Calculated properties

- NiSi2 [Fm-3m], (311) surface, 4.9 Å film: optPBE-vdW (remark: doubtful: it includes the strain energy of another functional's geometry) surface formation energy 1.40 J/m^2
- CoNi, (001) film, ~8 Å thick ({10-11} of the parent hexagonal lattice), outermost Co replaced by Ir: DFT (PBEsol) density of states within about 0.2 eV of the Fermi energy 1.213 states/eV per atom, spin polarisation in the vicinity of the Fermi level -47.02 %, maximum site-projected spin moment 1.745 μ_B
- monoclinic PdNb2Se6 [No. 12], neutral antisite Pd on the Se sublattice (site 1 of 3), 45-atom simulation cell: r2SCAN+D3(BJ) density of states within about 0.4 eV of the Fermi energy 0.212 states/eV per atom
- Mn2CoZn, (110) film, thickness of about 8 Å, with substitution of the outermost Zn by Hg: DFT (PBEsol) (remark: doubtful) net spin moment 0.91 Bohr magnetons per atom